Calculated properties

rock-salt MgSe / r2SCAN+rVV10 / hydrogenic donor ionization energy E_D 19.0 meV / effective Bohr radius of a hydrogenic donor 22.8 Å / effective static dielectric constant seen by a point charge 16.3
WLuN3 (space group No. 60) / r2SCAN meta-GGA / hydrogenic donor ionization energy E_D 116.6 meV / effective Bohr radius of a hydrogenic donor 4.3 Å / effective static dielectric constant seen by a point charge 14.8
GaCuTeSe (space group No. 24) / r2SCAN+rVV10 / hydrogenic donor ionization energy E_D 6.2 meV / effective Bohr radius of a hydrogenic donor 90.1 Å / effective static dielectric constant seen by a point charge 12.9
Mg3Si2Te6 (space group No. 163) / r2SCAN+rVV10 / hydrogenic donor ionization energy E_D 24.1 meV / effective Bohr radius of a hydrogenic donor 23.8 Å / effective static dielectric constant seen by a point charge 12.5